First-principles data

Q: What does HISS give for the near-interfacial N-on-O defect (H added) in Al$_2$O$_3$ (amorphous) on In$_2$O$_3$(001) (bixbyite) (7.2 Å into the bixbyite In2O3 from interface 1) (remark: one site in one model; a metastable level in HSE06; the passivant doesn't stay bonded at the defect; an unsure charge correction; the same calculation in HSE06 missed its lab check)?
A: The (+4/+3) charge-transition level measured from the valence-band top of bixbyite In$_2$O$_3$ is 1.81 eV.